First-principles data

Calculations on BaBiNbO₆ (barium bismuth niobium oxide) [P3̄1c] with r2SCAN yield a bulk modulus K of 81 GPa. Calculations on intermetallic NiIr [Pmmn] with r2SCAN yield a bulk modulus K of 274 GPa. With r2SCAN, we obtain for intermetallic NbPt₂ [I4/mmm] a bulk modulus K of 255 GPa. Calculations on intermetallic BaGaAl [P4/nmm] with r2SCAN yield a bulk modulus K of 27 GPa. Calculations on Ge1 O6 Sr1 Te1 [P3̄1c] with r2SCAN yield a bulk modulus K of 112 GPa. With r2SCAN, we obtain for intermetallic Ti₅Co₄Al [P4/mmm] a bulk modulus K of 150 GPa. With r2SCAN, we obtain for SrPt₂O₆ (strontium platinum oxide) [P3̄1m] a bulk modulus K of 101 GPa. With r2SCAN, we obtain for Cu2GaS3 [Imm2] a bulk modulus K of 86 GPa. Calculations on Y5Fe2Ag [I4/mcm] with r2SCAN yield a bulk modulus K of 55 GPa. With r2SCAN, we obtain for Zr₃InN (zirconium indium nitride) [Cmcm] a bulk modulus K of 135 GPa. Calculations on YbMgNiH₄ (ytterbium magnesium nickel hydride) [P2₁3] with r2SCAN yield a bulk modulus K of 54 GPa. Calculations on In3Ga4Sn2 [P-1] with r2SCAN yield a bulk modulus K of 46 GPa.